Crystal	System	Functional	Remark	Surface stress f along the 5.11 Å cell axis (f > 0 for tension) [N/m]	abs. shear surface stress (along the 5.11 Å cell axis) [N/m]
free-standing (001) slab of monoclinic (P21/c) Hf0.5Zr0.5O2 with 6 cation layers	Hf and Zr in alternate planes, with 3 H2O taken up on each face per 27 Å² cell	r2SCAN+rVV10	not checked against measurements	-1.11	0.71